Calculated properties

bare monoclinic-phase HfO2 (001) substrate, C atom (bonded to 3 H and Al; one of 2 alike) of intact adsorbed AlMe2(OiPr), adsorbed at a surface density of 0.95 × 10¹⁴ per cm²; PBEsol ΔSCF on r²SCAN+rVV10 geometries (remark: its lab check passed, but had no case like this; the surface is metastable, as it has a lower form; at best metastable, as a reacted form is lower; a bond of the surface opens); E_B(C 1s) (adsorbate-free surface E_vac = 0, calibrated to one experimental line) 288.61 eV
bare Ge(100), with buckled dimers (p(2×2)), C atom (bonded to O and 2 C, and to Ge of the surface) of intact adsorbed hexafluoroacetylacetone (enol), coverage 0.78 per nm²; r²SCAN ΔSCF on r²SCAN+rVV10 geometries (remark: its lab check passed, but had no case like this); E_B(C 1s) (adsorbate-free surface E_vac = 0, calibrated to one experimental line) 290.85 eV
adsorbate-free Rh(111), C atom (in C2H5N; bonded to 3 H and N) of the adsorbed product of the step NMe2* → MeN=CH2* + H* (earlier: NMe2 is adsorbed alone), adsorbed at a surface density of 1.01 × 10¹⁴ per cm²; r²SCAN ΔSCF on r²SCAN+rVV10 geometries (remark: its lab check passed, but had no case like this; the product may have lower forms); E_B(C 1s) (E_F = 0, calibrated to one experimental line) 285.00 eV
fluorinated wurtzite ZnO(10-10) slab, 11.9 F per nm², C atom (bonded to 3 H and C) of intact adsorbed acetic acid, adsorbed at a surface density of 0.75 × 10¹⁴ per cm²; HSE06 ΔSCF on r²SCAN+rVV10 geometries (remark: its lab check passed, but had no case like this; the surface is metastable, as it has a lower form); E_B(C 1s) (adsorbate-free surface E_vac = 0, calibrated to one experimental line) 291.63 eV
amorphous Ta2O5 with 4.7 OH per nm², C atom (bonded to 3 H and C) of intact adsorbed EtSH, coverage 0.79 per nm²; HSE06 ΔSCF on r²SCAN+rVV10 geometries (remark: its lab check passed, but had no case like this; one small patch, and a learned potential made the glass; the surface is metastable, as it has a lower form); E_B(C 1s) (adsorbate-free surface E_vac = 0, calibrated to one experimental line) 289.65 eV
bare α-Al2O3 (0001) substrate, C atom (in C6H16NSi; bonded to H, N and 2 C; one of 2 alike) of the adsorbed product of the step SiH3* → SiH2* + H* (earlier: SiH3(NiPr2) dissociates at its bond to NiPr2), adsorbed at a surface density of 0.73 × 10¹⁴ per cm²; PBEsol ΔSCF on r²SCAN+rVV10 geometries (remark: its lab check passed, but had no case like this; the product may have lower forms); E_B(C 1s) (adsorbate-free surface E_vac = 0, calibrated to one experimental line) 290.31 eV
clean NiSi(010) surface (indexed in Pnma with b as the shortest axis), C atom (in C6H7; bonded to 3 H and C) of reacted Pt(MeCp)Me3 (split into C2H6Pt (on Ni and Si), C6H7 (on Ni and Si) and CH3 (on Si)), adsorbed at a surface density of 0.89 × 10¹⁴ per cm²; PBEsol ΔSCF on r²SCAN+rVV10 geometries (remark: its lab check passed, but had no case like this; the thin slab distorts; the surface is metastable, as it has a lower form; other products may be lower); E_B(C 1s) (E_F = 0, calibrated to one experimental line) 284.90 eV
InP(110) (clean surface), C atom (in C2H6In; bonded to 3 H and In; C-In 2.23 Å) of reacted InMe3 (split into C2H6In (on In and P) and CH3 (on P)), adsorbed at a surface density of 0.68 × 10¹⁴ per cm²; r²SCAN ΔSCF on r²SCAN+rVV10 geometries (remark: its lab check passed, but had no case like this; other products may be lower); E_B(C 1s) (adsorbate-free surface E_vac = 0, calibrated to one experimental line) 288.19 eV